Simulation summary

product complex of the gas-phase reaction Hf(N(CH3)2)3Cp + cyclo[NHSiH2NHSiH2] → Hf(cyclo[NSiH2NHSiH2])(N(CH3)2)2Cp + HN(CH3)2, singlet; second reactant: a molecular model of a silazane ring of two Si; surface modeled: silicon nitride
functional: r²SCAN-D4//ωB97X-D3(BJ)
remark: not checked against measurements; a structure keeps a stray imaginary mode
H(298 K) − ΣH(free reactants, 298 K): -71.8 kJ/mol

intermediate species in the vapor-phase ligand exchange of HfF4 with Al(CH3)3 producing Hf(CH3)F3 and Al(CH3)2F, singlet spin state, old bonds retained alongside the new
functional: PBE0-D3(BJ)//ωB97X-D3(BJ)
remark: not checked against measurements
H(298 K) − ΣH(free reactants, 298 K): -90.3 kJ/mol

reactant complex of the gas-phase oxygen transfer PtCl2(CO) + N2O → PtOCl2(CO) + N2, multiplicity = 1
functional: ωB97M-V//ωB97X-D3(BJ)
remark: not checked against measurements; strong spin-orbit coupling is left out
H(298 K) − ΣH(free reactants, 298 K): -71.3 kJ/mol

intermediate of the gas-phase oxidative addition Ru(cymene) + H2 → RuH2(cymene), triplet, with both the old and the new bonds; cymene: p-cymene
functional: r²SCAN-D4//ωB97X-D3(BJ) (ωB97X-V for some structures)
remark: not checked against measurements
H(298 K) − ΣH(free reactants, 298 K): -103.3 kJ/mol

the reactant complex of the gas-phase ligand exchange RhF6 + AlH3 → RhHF5 + AlH2F, quartet
functional: ωB97M-V//ωB97X-D3(BJ)
remark: not checked against measurements
H(298 K) − ΣH(free reactants, 298 K): -484.8 kJ/mol

reactant complex of the gas-phase reaction HfCpCl3 + Si(NH2)4 → Hf(NH2)Cl3 + Si(NH2)3(cyclo[CHCHCHCHCH]), singlet; second reactant: a molecular model of an amino group; surface modeled: silicon nitride
functional: r²SCAN-D4//ωB97X-D3(BJ)
remark: not checked against measurements
H(298 K) − ΣH(free reactants, 298 K): -58.8 kJ/mol

reactant complex of the gas-phase abstraction Al(CH3CH(CH3)O)(CH3)2 + OH → Al(CH3C(CH3)O)(CH3)2 + H2O, in the doublet electronic state
functional: r²SCAN-D4//ωB97X-D3(BJ)
remark: not checked against measurements
H(298 K) − ΣH(free reactants, 298 K): -231.4 kJ/mol

entrance-channel complex of the gas-phase MoBr4 + SiH3 → MoBr3 + SiH3Br abstraction, spin quartet
functional: PBE0-D3(BJ)//ωB97X-D3(BJ)
remark: not checked against measurements
H(298 K) − ΣH(free reactants, 298 K): -71.3 kJ/mol

intermediate of the gas-phase protolysis Ru(EtCp)(dmpd) + HCl → Ru(EtCp)Cl + Hdmpd, singlet, whose only reacting bonds are the old Ru-C and the new H-C; Hdmpd: 2,4-dimethyl-1,3-pentadiene, dmpd: 2,4-dimethylpentadienyl
functional: r²SCAN-D4//ωB97X-D3(BJ)
remark: not checked against measurements
H(298 K) − ΣH(free reactants, 298 K): 17.8 kJ/mol

pre-reaction complex of the gas-phase ligand exchange MoO2Br2 + BH3 → MoH(O)2Br + BH2Br, multiplicity = 1
functional: r²SCAN-D4//ωB97X-D3(BJ)
remark: not checked against measurements
H(298 K) − ΣH(free reactants, 298 K): -91.8 kJ/mol

gas-phase complex formed by MoOCl4 and Si(OH)(CH3)(OSiH3)2 before they react to give MoO(OSi(CH3)(OSiH3)2)Cl3 with loss of HCl, singlet; second reactant: a molecular model of a silanol beside a methyl; surface modeled: a low-k organosilicate
functional: PBE0-D3(BJ)//ωB97X-D3(BJ)
remark: not checked against measurements
H(298 K) − ΣH(free reactants, 298 K): -66.1 kJ/mol

an intermediate of the gas-phase reaction MoOF4 + Si(NH2)3 → MoF4 + Si(O)(NH2)3, doublet, with both the old and the new bonds; second reactant: a molecular model of a K centre, which is a threefold Si with an unpaired electron; surface modeled: silicon nitride
functional: PW6B95-D3(BJ)//ωB97X-D3(BJ)
remark: not checked against measurements
H(298 K) − ΣH(free reactants, 298 K): -301.1 kJ/mol

initial complex formed between RhCl(PF3) and H2O in the gas phase before the oxidative-addition step that yields RhH(OH)Cl(PF3), triplet state
functional: PW6B95-D3(BJ)//ωB97X-D3(BJ)
remark: not checked against measurements
H(298 K) − ΣH(free reactants, 298 K): -56.4 kJ/mol

post-reaction complex of the ligand exchange InCl3 + BH3 → InHCl2 + BH2Cl in the gas phase, multiplicity = 1
functional: r²SCAN-D4//ωB97X-D3(BJ)
remark: not checked against measurements
H(298 K) − ΣH(free reactants, 298 K): -88.1 kJ/mol

complex between the products CoClI and HCl of the gas-phase CoCl2 + HI protolysis, spin quartet
functional: PW6B95-D3(BJ)//ωB97X-D3(BJ)
remark: not checked against measurements
H(298 K) − ΣH(free reactants, 298 K): -50.0 kJ/mol

reactant complex of the gas-phase reaction HfCp2Cl2 + HOSiH2OSiH2OH → Hf(OSiH2OSiH2OH)Cp2Cl + HCl, singlet; second reactant: a molecular model of a pair of neighbouring silanols; surface modeled: silica
functional: r²SCAN-D4//ωB97X-D3(BJ)
remark: not checked against measurements
H(298 K) − ΣH(free reactants, 298 K): -45.7 kJ/mol

product complex of the gas-phase silylation Nb((CH3)3CN)(N(CH3)2)3 + SiH4 → Nb((CH3)3CN)(N(CH3)2)2(SiH3) + HN(CH3)2, multiplicity = 1
functional: ωB97M-V//ωB97X-D3(BJ)
remark: not checked against measurements
H(298 K) − ΣH(free reactants, 298 K): 9.2 kJ/mol

intermediate in the oxidative addition reaction CuI + H2 → CuH2I in the gas phase, singlet spin state, old bonds retained alongside the new
functional: ωB97M-V//ωB97X-D3(BJ)
remark: not checked against measurements
H(298 K) − ΣH(free reactants, 298 K): -53.8 kJ/mol

the product complex of the gas-phase ligand exchange WOCl4 + Al(C2H5)3 → WO(C2H5)Cl3 + Al(C2H5)2Cl, singlet
functional: PW6B95-D3(BJ)//ωB97X-D3(BJ)
remark: not checked against measurements
H(298 K) − ΣH(free reactants, 298 K): -167.9 kJ/mol

pre-reaction complex of the gas-phase ligand exchange MoCl5 + AlH(CH3)2 → MoHCl4 + Al(CH3)2Cl, in the doublet electronic state
functional: r²SCAN-D4//ωB97X-D3(BJ)
remark: not checked against measurements
H(298 K) − ΣH(free reactants, 298 K): -49.1 kJ/mol

reactant complex of the gas-phase protolysis Ir(MeCp)(cod) + CH3OH → Ir(CH3O)(cod) + MeCpH, singlet; MeCpH: 1-methylcyclopentadiene, cod: 1,5-cyclooctadiene
functional: r²SCAN-D4//ωB97X-D3(BJ)
remark: not checked against measurements
H(298 K) − ΣH(free reactants, 298 K): -28.6 kJ/mol

post-reaction complex of the ligand exchange InF3 + BH3 → InHF2 + BH2F in the gas phase, multiplicity = 1
functional: PBE0-D3(BJ)//ωB97X-D3(BJ)
remark: not checked against measurements
H(298 K) − ΣH(free reactants, 298 K): -237.2 kJ/mol

the reactant complex of the gas-phase ligand exchange Pt(CH2CHCH2)2 + Zn(C2H5)2 → Pt(CH2CHCH2)(C2H5) + Zn(CH2CHCH2)(C2H5), singlet
functional: PBE0-D3(BJ)//ωB97X-D3(BJ)
remark: not checked against measurements
H(298 K) − ΣH(free reactants, 298 K): -33.8 kJ/mol

initial complex formed between Ru(CH2CHCHCH2)(CO)2 and SiH2Cl2 in the gas phase before the oxidative-addition step that yields RuH(CH2CHCHCH2)(SiHCl2)(CO)2, multiplicity = 1
functional: ωB97M-V//ωB97X-D3(BJ)
remark: not checked against measurements
H(298 K) − ΣH(free reactants, 298 K): -55.2 kJ/mol